formula & symmetry & system & theory & valence band maximum below the vacuum level [eV] \\
\hline
strontium beryllium iodide SrBeI4 & I41/amd, No. 141 & (100) facet & r2SCAN+rVV10 & 6.50 \\